At the DFT-PBEsol level, rhombohedral KNbO3 in R3m (-1.5% biaxial strain in the (11-20) plane) shows a strain energy of 4.730 meV/atom and a mean biaxial stress (tension positive) of -3.978 GPa.